Calculated properties

r2SCAN+rVV10 run on InZnAsS (R3m) finished: bulk modulus = 64 GPa
r2SCAN+rVV10 run on Tl3Bi (P63/mmc) finished: formation energy = 0.0 eV/atom